First-principles data

orthorhombic Ta-Pt compound TaPt2 (Cmcm, #63) / r²SCAN / density: 19.62 g/cc / decomposition energy ΔE_d (compound minus competing phases): -64 meV per atom / crystal binding energy relative to isolated atoms: 7.26 eV per atom / electronic density of states at the Fermi level N(E_F): 0.35 per eV per atom
monoclinic ordered Cs0.5K0.5InSb4 (P2, #3), temperature: 600, carriers: electrons, doping: 19 / r²SCAN / ion-clamped dielectric constant passed to AMSET: 10.7
CsSrH3 (Pm-3m) / r2SCAN+rVV10 / shear modulus: 16 GPa / E: 39 GPa
monoclinic hafnium titanium tin oxide HfTiSnO6 (P2_1/c, #14) / HSE / theoretical band gap: 4.5 eV
monoclinic copper(II) tantalate (P2_1/c, #14) / r²SCAN / bulk modulus B_0: 125 GPa
monoclinic manganese iron silicide MnFeSi2 (P2_1, #4) / r²SCAN / bulk modulus B_0: 196 GPa
cubic W-Mo-Tc compound WMo2Tc (Fm-3m, #225), (221) surface plane / r²SCAN / E_vac − E_F: 4.2 eV
monoclinic lead bismuth selenide Pb7Bi4Se13 (C2/m, #12) / r2SCAN+rVV10 / bulk modulus B_0: 45 GPa